At the LDA level, GaSn2Bi (space group I-42d) shows a calculated band gap of 0.00 eV. At the HSEsol level, a (100)-oriented HfZrMo surface (space group I4mm) (8.4 Å film) shows a calculated band gap of 0.00 eV. At the HSEsol level, SrSn2O3 (space group Cmcm) shows a calculated band gap of 0.94 eV. At the HSE06 level, a (010)-oriented Hf4NbC2N3 surface (space group Cm) (6.8 Å film) shows a calculated band gap of 0.00 eV. At the optB86b-vdW level, Mg2ZrO4 (space group C2/m) shows a calculated band gap of 3.96 eV. At the GAM level, a (100)-oriented Rb5H3Cl2 surface (space group C2/m) (18.7 Å film) shows a calculated band gap of 2.02 eV. At the PBEsol level, the (110) surface of MgLaNiAl (space group Cmc21) (4.0 Å film) shows a calculated band gap of 0.00 eV. According to GW (G0W0@r2SCAN), the (100) surface of Cs2TlCl5 (space group I4mm) (11.6 Å film) has a calculated band gap of 5.74 eV. According to HSE06, the (11-20) surface of ZrNiGe (space group P63mc) (6.1 Å film) has a calculated band gap of 0.00 eV. According to PBEsol, a (001) film of Sr2Pd (about 10 Å thick, with La for the outermost Sr) has a calculated band gap of 0.00 eV. At the sX-LDA level, a (11-20)-oriented ordered Na0.5Li0.5BeAs surface (space group P-3m1) (9.5 Å film) shows a calculated band gap of 1.60 eV. According to PBEsol, ordered Si0.5Ge0.5C2N4 (space group P-43m) has a calculated band gap of 4.39 eV.